Simulation summary

Within r2SCAN, Ca4PtGa3 (#25) is found to have a CIE L* of 76, an a* of 8, a CIELAB b* (+ yellow, − blue) of 2 and a C* of 8.
Within r2SCAN, YPt4Ga6 (#187) is found to have a CIE L* of 83, an a* of -1, a CIELAB b* (+ yellow, − blue) of 13 and a C* of 13.
Zr7Pt3 (#186) was studied in r2SCAN, where its CIE L* equals 79, its a* equals 1, its CIELAB b* (+ yellow, − blue) equals 4 and its C* equals 4.
Ti2NbMo (#216) was studied in r2SCAN, where its CIE L* equals 79, its a* equals 1, its CIELAB b* (+ yellow, − blue) equals 4 and its C* equals 4.